- La6IrO12 (R-3, no. 148): r2SCAN meta-GGA elongation of the equilibrium shape 1, flatness of the equilibrium shape 1.08, share of the equilibrium shape on its main form of face 64 %, mean surface energy of the equilibrium shape 0.787 J/m², formation energy of a 5 nm particle -3.023 eV per atom, sphericity of the equilibrium shape 0.87
- Ca2GaReO6 (P2_1/c, no. 14): r2SCAN meta-GGA elongation of the equilibrium shape 1.08, flatness of the equilibrium shape 1.02, share of the equilibrium shape on its main form of face 33 %, mean surface energy of the equilibrium shape 1.091 J/m², formation energy of a 5 nm particle -2.371 eV per atom, sphericity of the equilibrium shape 0.92
- AgHg2InS4 (Cm, no. 8): r2SCAN+rVV10 (remark: with most of the surface rearranged) elongation of the equilibrium shape 1.3, flatness of the equilibrium shape 1.01, share of the equilibrium shape on its main form of face 20 %, mean surface energy of the equilibrium shape 0.417 J/m², formation energy of a 5 nm particle -0.273 eV per atom, sphericity of the equilibrium shape 0.94
- Y5InTe4 (I4/m, no. 87): r2SCAN+rVV10 elongation of the equilibrium shape 1.03, flatness of the equilibrium shape 1, mean surface energy of the equilibrium shape 0.68 J/m², formation energy of a 5 nm particle -1.232 eV per atom, sphericity of the equilibrium shape 0.84
- Sc3Ni3Al (Cmcm, no. 63): r2SCAN meta-GGA elongation of the equilibrium shape 1.04, flatness of the equilibrium shape 1.04, share of the equilibrium shape on its main form of face 26 %, mean surface energy of the equilibrium shape 1.621 J/m², formation energy of a 5 nm particle -0.322 eV per atom, sphericity of the equilibrium shape 0.96
- La4Sn3 (I-43d, no. 220): r2SCAN+rVV10 elongation of the equilibrium shape 1, flatness of the equilibrium shape 1, mean surface energy of the equilibrium shape 1.08 J/m², formation energy of a 5 nm particle -0.665 eV per atom, sphericity of the equilibrium shape 0.99, share of the equilibrium shape on {100} 11.3 %
- niobium tin carbide MAX phase (P6_3/mmc, no. 194): r2SCAN meta-GGA elongation of the equilibrium shape 1.08, flatness of the equilibrium shape 1, share of the equilibrium shape on its main form of face 33 %, mean surface energy of the equilibrium shape 1.75 J/m², formation energy of a 5 nm particle -0.266 eV per atom, sphericity of the equilibrium shape 0.95
- Ti6Co7Al16 (Fm-3m): r2SCAN meta-GGA elongation of the equilibrium shape 1, flatness of the equilibrium shape 1, mean surface energy of the equilibrium shape 2.062 J/m², formation energy of a 5 nm particle -0.272 eV per atom, sphericity of the equilibrium shape 0.98
- TaPt3 (P21/m): r2SCAN meta-GGA elongation of the equilibrium shape 1.03, flatness of the equilibrium shape 1.08, share of the equilibrium shape on its main form of face 21.3 %, mean surface energy of the equilibrium shape 2.18 J/m², formation energy of a 5 nm particle -0.495 eV per atom
- YOsB2 (Pnma): r2SCAN meta-GGA elongation of the equilibrium shape 1.02, flatness of the equilibrium shape 1.134, share of the equilibrium shape on its main form of face 22 %, mean surface energy of the equilibrium shape 2.07 J/m², formation energy of a 5 nm particle -0.419 eV per atom, sphericity of the equilibrium shape 0.95
- wolframite-type scandium tantalate: r2SCAN meta-GGA elongation of the equilibrium shape 1.26, flatness of the equilibrium shape 1.14, share of the equilibrium shape on its main form of face 31 %, mean surface energy of the equilibrium shape 1.262 J/m², formation energy of a 5 nm particle -3.370 eV per atom, sphericity of the equilibrium shape 0.93
- BaSe2 (C2/c): r2SCAN+rVV10 elongation of the equilibrium shape 1.04, flatness of the equilibrium shape 1.243, share of the equilibrium shape on its main form of face 55 %, mean surface energy of the equilibrium shape 0.42 J/m², formation energy of a 5 nm particle -1.508 eV per atom, sphericity of the equilibrium shape 0.84
- Sc5Sb2 (Cmcm): r2SCAN+rVV10 elongation of the equilibrium shape 1.01, flatness of the equilibrium shape 1.123, mean surface energy of the equilibrium shape 1.18 J/m², formation energy of a 5 nm particle -0.539 eV per atom, sphericity of the equilibrium shape 0.91
- PbSb2O6 (P-31m): r2SCAN meta-GGA elongation of the equilibrium shape 1, flatness of the equilibrium shape 2.3, share of the equilibrium shape on its main form of face 42 %, mean surface energy of the equilibrium shape 0.72 J/m², formation energy of a 5 nm particle -1.458 eV per atom, sphericity of the equilibrium shape 0.84
- Ni2TiO4 (Fd-3m): r2SCAN meta-GGA (remark: with most of the surface rearranged) elongation of the equilibrium shape 1, flatness of the equilibrium shape 1, mean surface energy of the equilibrium shape 1.519 J/m², formation energy of a 5 nm particle -1.977 eV per atom, sphericity of the equilibrium shape 0.94
- ordered Cd0.25Zn0.75Te (P-43m, no. 215): r2SCAN+rVV10 elongation of the equilibrium shape 1, flatness of the equilibrium shape 1, mean surface energy of the equilibrium shape 0.417 J/m², formation energy of a 5 nm particle -0.418 eV per atom, sphericity of the equilibrium shape 0.92
- CoSc3O7 (Amm2, no. 38): r2SCAN meta-GGA elongation of the equilibrium shape 1.06, flatness of the equilibrium shape 1.05, share of the equilibrium shape on its main form of face 41 %, mean surface energy of the equilibrium shape 1.101 J/m², formation energy of a 5 nm particle -2.736 eV per atom, sphericity of the equilibrium shape 0.90
- Sc4InSe6 (Cmcm): r2SCAN+rVV10 elongation of the equilibrium shape 1.03, flatness of the equilibrium shape 1.038, share of the equilibrium shape on its main form of face 36 %, mean surface energy of the equilibrium shape 0.59 J/m², formation energy of a 5 nm particle -1.578 eV per atom, sphericity of the equilibrium shape 0.90
- yttrium tetraboride (P4/mbm, no. 127): r2SCAN meta-GGA elongation of the equilibrium shape 1, flatness of the equilibrium shape 1.084, mean surface energy of the equilibrium shape 2.09 J/m², formation energy of a 5 nm particle -0.490 eV per atom, sphericity of the equilibrium shape 0.93
- LaSc2Te4 (Cmcm, no. 63): r2SCAN+rVV10 elongation of the equilibrium shape 1.03, flatness of the equilibrium shape 1.003, share of the equilibrium shape on its main form of face 34 %, mean surface energy of the equilibrium shape 0.62 J/m², formation energy of a 5 nm particle -1.423 eV per atom, sphericity of the equilibrium shape 0.92
- Lu6Co2In (Immm): r2SCAN meta-GGA elongation of the equilibrium shape 1.17, flatness of the equilibrium shape 1.01, share of the equilibrium shape on its main form of face 19 %, mean surface energy of the equilibrium shape 1.33 J/m², formation energy of a 5 nm particle -0.017 eV per atom, sphericity of the equilibrium shape 0.96
- MnIr4 (I4/m): r2SCAN meta-GGA elongation of the equilibrium shape 1, flatness of the equilibrium shape 1, mean surface energy of the equilibrium shape 2.43 J/m², formation energy of a 5 nm particle 0.088 eV per atom, sphericity of the equilibrium shape 0.91
- Ag3Ni3TeO8 (C2/m, no. 12): r2SCAN meta-GGA elongation of the equilibrium shape 1.15, flatness of the equilibrium shape 1.04, share of the equilibrium shape on its main form of face 33 %, mean surface energy of the equilibrium shape 0.89 J/m², formation energy of a 5 nm particle -0.765 eV per atom, sphericity of the equilibrium shape 0.92
- monoclinic Sr2ScSbO6: r2SCAN meta-GGA elongation of the equilibrium shape 1.01, flatness of the equilibrium shape 1.03, share of the equilibrium shape on its main form of face 30 %, mean surface energy of the equilibrium shape 1.403 J/m², formation energy of a 5 nm particle -2.817 eV per atom, sphericity of the equilibrium shape 0.93